First-principles data

Compound	Symmetry	System	Functional	Remark	Result
Bi1 Ge1 Pd1	C2/m, #12	-	MACE-MPA-0 (machine-learned potential)	-	bulk elastic modulus 64 GPa
SrYGa	P4/nmm	neutral H interstitial, 24-atom cell	PBEsol	-	near-Fermi-level density of states (DOS, window half-width ≈ 0.4 eV) 0.669 states/eV per atom
S3 Ta2	P6_322, #182	Nb_{Ta} (site 1 of 3), substituted fraction x = 1/24	TM	doubtful: it includes the strain energy of another functional's geometry	ΔE_sub -0.26 eV
Ag1 Ga1 Sc1	P6_3/mmc, #194	Hf_{Sc}, substituted fraction x = 1/12	r²SCAN+SOC	-	near-Fermi-level density of states (DOS, window half-width ≈ 0.4 eV) 0.563 states/eV per atom
Hg1 Mg6 S2 Te8 Zn3	Cm, #8	-	PET-MAD-S 1.6+D3(BJ) (machine-learned potential)	-	formation energy per atom -0.85 eV/atom
C1 Ge1 Si3	R-3m, #166	(11-20) surface, film 7.2 angstroms in thickness	HSE06	-	theoretical band gap 0.00 eV
NbMoCr3C2	Cm	-	r2SCAN	-	near-Fermi-level density of states (DOS, window half-width ≈ 0.4 eV) 0.636 states/eV per atom; shear modulus (VRH average) 137.6 GPa; Young's modulus (Voigt–Reuss–Hill average) 358.1 GPa; ΔH_mix relative to Mo2Cr3C2 (C2/m) and Nb2Cr3C2 (C2/m) 4.072 meV atom⁻¹; VRH Poisson's ratio 0.301; polycrystalline longitudinal sound velocity 7.698 km s⁻¹
Nb3 O12 Sn2 Ta1	P1, #1	-	PBEsol	-	directionally averaged hole effective mass (harmonic mean) 0.934 m₀; highest Γ-point phonon frequency of the simulation cell 884.8 1/cm; ΔH_mix relative to Ta2SnO6 (C2/c) and Nb2SnO6 (C2/c) 0.088 meV atom⁻¹
Ag4 Pt3	R3, #146	Pt_{Ag}^{0} (site 1 of 2), 28-atom supercell	HSE06	-	near-Fermi-level density of states (DOS, window half-width ≈ 0.4 eV) 0.445 states/eV per atom
N1 Ti1	-	Cr_{Ti}, substituted fraction x = 1/16	HSE06	doubtful	total spin magnetic moment of the cell 3.079 μ_B
F1 O1 Sc1	Fddd, #70	V_{F}^{0}, 48-atom supercell	LDA	-	theoretical maximum bandgap in the neighbourhood of the Fermi energy 3.765 eV; theoretical HOMO-LUMO gap 0.323 eV
W2Mo13	P-1	(100) surface, 10.2 Å film	PBEsol	-	specific surface energy 3.47 J/m^2